Calculated properties

r2SCAN predicts that a (11$\bar{2}$0) slab of MgPo (space group R$\bar{3}$m) has a surface energy per unit area of 0.36 J/m2. r2SCAN gives the (100) surface of Be2Si5N8 (space group P21/m) a surface energy per unit area of 1.29 J/m2. r2SCAN+rVV10 predicts that the (10-17) surface of Ba2SnSbO6 (space group R3m) has a surface energy per unit area of 0.94 J/m2. r2SCAN+rVV10 gives a (121) slab of Be$_2$GeSe$_4$ (space group I$\bar{4}$) (remark: may be polar) a surface energy per unit area of 0.75 J/m2. r2SCAN gives a (116) slab of AlIn$_2$AuPd$_2$Ti$_3$Li$_2$ (space group I$\bar{4}$m2) a surface energy per unit area of 1.68 J/m2. r2SCAN gives a (001) slab of Ta$_2$Ti$_2$Sr$_3$KO$_{12}$ (space group P4/mmm) (another cut) a surface energy per unit area of 1.32 J/m2. PBEsol predicts that a (10$\bar{1}$0) slab of ReW$_2$C$_3$ (space group P$\bar{6}$2c) has a surface energy per unit area of 3.89 J/m2. r2SCAN+U predicts that a (111) slab of GaFeBi$_2$O$_6$ (space group P1) (remark: may be polar) has a surface energy per unit area of 0.92 J/m2.